monoclinic NaTl3Th2Te6 (space group C2/m) by HSE06, with r²SCAN's spin-orbit correction → computed bandgap of the photodiode absorber 1.48 eV
orthorhombic Li6Sr5 (space group Cmmm), wavelength: 555, thickness: 10 by PBEsol, for the best-conducting or the mean polarisation → lowest plasmon excitation energy (polarization-averaged or polarized along the best-conducting direction) 5.85 eV
NaInCl3 (space group R3) by HSE06 hybrid DFT → computed bandgap energy 3.5 eV
tetragonal MgMnTe2 (space group P-4m2) by r²SCANh → computed smallest valence-to-conduction band separation at the same k-point 3.29 eV, crystal density 4.24 g/cm3, E_hull (compound itself excluded from the hull) 2 meV per atom